KRuTeO₆ (P312) / r2SCAN meta-GGA / splitting between the top valence band and the next same-spin band 0.11 eV